Simulation summary

MoO<sub>2</sub>(CH<sub>3</sub>)Cl + H → MoO<sub>2</sub>Cl + CH<sub>4</sub> reaction with all species adsorbed on Mo(110) | rev-vdW-DF2 (remark: the saddle is only one stage's, and another may be higher; DFT didn't follow the whole path) | d<sub>TS</sub>(Mo-C), breaking bond: 2.25 Å | d(C–H) at the transition state for the incipient bond: 1.54 Å | TS imaginary mode frequency with a frozen slab (absolute value): 877 cm^-1 | net Bader charge of the adsorbate at the transition state: -1.99 e | ZPVE correction to the forward barrier height: 0.00 eV